Simulation summary

hybrid DFT (HSE06) run on Cd3PCl3 (P-3m1, No. 164) finished: calculated E_g = 2.9 eV [measured: Cd3PCl3 (phase not stated): optical gap = 2.7 eV (UV-visible absorption)]
hybrid DFT (HSE06) run on Fe2PdAs2Se4 (P2_1/c, No. 14) finished: calculated E_g = 0.0 eV
HSE06 with charged-cell correction run on 4H-SiC:Al,Ge ([Al] = 10^19.6 cm⁻³, [Ge] = 10^19.8 cm⁻³, growth temperature 1750 °C, anion share 1) finished: acceptor ionisation energy = 0.213 eV
HSE (25% exact exchange in Si, 33% in Ge) defect energies with mass action run on Ge:Ga ([Ga] = 10^19.85 cm⁻³) grown at 900 °C finished: base-10 logarithm of the hole concentration per cm³ = 19.85, dopant supersaturation = -0.593 eV
PySCF (B3LYP, small basis) run on HF + O=C(O)C(Cl)(Cl)Cl (235 °C, 20000 Pa) (remark: the pressure is the additive's, beside 1,000 Pa of HF) finished: branching fraction of the additive-assisted channel in nitride etching = 0.88, oxide TS energy (with additive) = 0.05 eV, decimal logarithm of the rate of nitride etching in nm per minute = -1.46, log10 of the nitride selectivity = 2.80
DFT (r2SCAN) run on K2PbBe2F8 (R-3m, No. 166) finished: net spin moment = 0.0 Bohr magnetons per atom
DFT (PBE) run on KCu2S2 (I4/mmm, No. 139), (103) surface finished: surface formation energy = 0.2 J m⁻²
r²SCAN+rVV10 run on Be3BN3 (P6_3, No. 173) finished: formation energy per atom = -1.1 eV per atom